Computed values

ZnCo2Nb (space group Fm-3m) by r2SCAN+SOC -> magnetic moment 0.3 μB per atom
Pt2Co5NiGe4 (space group Fmm2) by r2SCAN -> magnetic moment 0.4 μB per atom
Co3Ti (space group R-3m) by v2-sregTM -> magnetic moment 0.7 μB per atom
RhFeSi2 (space group P4/mmm) by HSE06 -> magnetic moment 0.4 μB per atom
MnSr2O3 (space group Immm) by optPBE-vdW -> magnetic moment 0.6 μB per atom
ZnPtRhV (space group I-4m2) by HSE06 -> magnetic moment 0.3 μB per atom
PdCo2Fe (space group P4mm) by AM05 -> magnetic moment 1.6 μB per atom
VSeBr (space group P21/m), at 6 GPa by revTPSS -> magnetic moment 0.7 μB per atom
GaMn2Ti (space group Fm-3m), +2.4% biaxial (001) strain at constant perpendicular cell length by r2SCAN+rVV10 (remark: doubtful) -> magnetic moment 1.2 μB per atom
AuTiZr2N (space group P4/mmm), cell parameters taken from Zr2VAuN by AM05 -> magnetic moment 0.1 μB per atom
Au5Cr (space group Cmmm) by r2SCAN+rVV10 -> magnetic moment 0.0 μB per atom
Heusler TiCo2Al (space group Fm-3m), -1% uniaxial strain along [110] by PBEsol -> magnetic moment 0.2 μB per atom; vs experiment: unstrained TiCo2Al (L2_1 Heusler, Fm-3m): saturation moment per atom = 0.185 μB